DFT results

compound, symmetry, system, theory, calculated largest energy gap near the Fermi level [eV], calculated ε(lowest unoccupied) − ε(highest occupied) [eV]
Ba2AuP, R-3m, -, PBEsol, 0.588, 0.588
Al2MgO4, No. 63, "Ge on the O site (Ge_O) (next to 3 Al), 1/24 substitution", PBE0, 3.181, 2.494
Ba2SiSSe3, No. 11, "neutral Se vacancy (V_Se) (site 2 of 2), calculated in a cell of 28 atoms", PBE0-1/3, 4.194, 4.194
MgZn6O7, Cm, "neutral O vacancy (site 2 of 7), 28-atom cell", mBEEF, 2.062, 2.062